Calculated properties

* ordered Mg0.5Zn0.5O (space group Pmc2_1, no. 26), Ru_Zn center, an ordered alloy: DD-RSH-CAM distance from the Ru atom to its nearest neighbour, O (charge +3) 1.75 Å, displacement of the Ru atom from the lattice site (charge +3) 0.30 Å, distance from the Ru atom to its nearest neighbour, O (charge +2) 1.85 Å, displacement of the Ru atom from the lattice site (charge +2) 0.31 Å, distance from the Ru atom to its nearest neighbour, O (charge +1) 2.00 Å, displacement of the Ru atom from the lattice site (charge +1) 0.30 Å
* interstitial H in amorphous In-Ga-Zn oxide (In:Ga:Zn = 1:4:1), 174-atom sample no. 6: DD-PBE0 + transition-state theory with r2SCAN prefactors (remark: a learned potential made the glass; the activation energy is too high, to judge by measurements) log10 of the defect's diffusivity in cm²/s (charge +1, at 100 °C) -19.3, log10 of the defect's diffusivity in cm²/s (charge +1, at 200 °C) -15.5, log10 of the defect's diffusivity in cm²/s (charge +1, at 300 °C) -13.0, log10 of the defect's diffusivity in cm²/s (charge +1, at 400 °C) -11.2
* [Y(C6H4O2)(OH)(H2O)5] in water, dodecahedral, singlet, ligand bound by 2 phenolic O; ligand, in any protonation state: catecholate: ωB97M-V/SMD//B3LYP-D4 with no outer waters lowest Wiberg bond order from Y to the ligand's phenolic O 0.47, highest Wiberg bond order from Y to the ligand's phenolic O 0.50, Wiberg bond order from Y to hydroxide 0.54, lowest Wiberg bond order from Y to water 0.19, highest Wiberg bond order from Y to water 0.27
* a 2-atom Nb cluster on Mo(110), lowest form found, unreacted with the surface: RPBE (remark: the same calculation in r2SCAN+rVV10 missed its lab check) binding energy per atom against isolated adatoms (positive if bound) 0.26 eV, energy to detach one atom as an isolated adatom 0.52 eV, energy per atom relative to the bulk metal 0.43 eV, binding energy per atom against free atoms (positive if bound) 5.96 eV
* wurtzite AlN, nearest-neighbor C_N–Li_Al pair, charge -2, C3v symmetry, local vibrational mode: the only one, mostly of atoms other than the defect's C and Li, in a phonon gap: DFT (r2SCAN) (remark: its lab check passed, but had no case like this) harmonic wavenumber 594 cm-1, harmonic wavenumber (¹³C in place of ¹²C at the defect's C) 593 cm-1
* a-Ga2O3, Ga atom (bonded to 5 O at 1.83 to 2.17 Å), defect-free, quenched sample 8: HSE06 on r2SCAN geometries (remark: such values missed their lab check; a learned potential made the glass; the sign means little, as η is near 1) quadrupole coupling C_Q of ⁷¹Ga -20.2 MHz
* reactant complex of the gas-phase oxidative addition Ru(cymene) + Si2H6 → Ru(cymene)(SiH3)2, triplet; cymene: p-cymene: ωB97X-V total Hirshfeld charge on the first reactant's atoms 0.05 e, net spin population on the first reactant's atoms 1.99
* near-interface V_Ga-2H complex at Al2SiO5 on GaN(0001), 3.5 Å into the GaN from interface 1, the Ga face, (0001), of GaN against Al2SiO5: hybrid DFT (HSE06) (remark: one site in one model; this method missed its lab check) isotropic N-14 hyperfine coupling of the atom with the most spin (charge state +2) 22.1 MHz